Calculated properties

Mg₃NiO₄ (space group P4/mmm), temperature: 300, grain: 20 by Boltzmann equation in PET-OMat, on a structure that the potential relaxed and DFT didn't => mean lattice thermal conductivity in grains of 20 nm at 300 K by the Boltzmann equation in a learned potential 8.79 W/(m K)
ordered Ga₀.₂₅Al₀.₇₅N (space group P4̄3m), temperature: 300, grain: 20 by Boltzmann equation in PET-MAD, on a structure that the potential relaxed and DFT didn't => mean lattice thermal conductivity in grains of 20 nm at 300 K by the Boltzmann equation in a learned potential 17.71 W/(m K)